DFT results

1. rhombohedral Y3MoO6 in R-3: r2SCAN+U mean phonon frequency (Y) 200 cm-1, mean phonon frequency (Mo) 224 cm-1, mean phonon frequency (O) 411 cm-1
2. monoclinic LiNO2·H2O in P21/c: r2SCAN+rVV10 (remark: without LO-TO splitting) highest zone-center phonon frequency 3444 cm⁻¹
3. orthorhombic SiSe2: r2SCAN+rVV10 rms displacement along one axis at 0 K (Si) 0.053 Å, rms displacement along one axis at 0 K (Se) 0.052 Å
4. Na2Mo3Te3O16 in C2: r²SCAN refractive indices for light polarised (along b) 1.984, refractive indices for light polarised (at θ = 84° from z and φ = 0° from x) 2.061, refractive indices for light polarised (at θ = 6° from z and φ = 180° from x) 2.094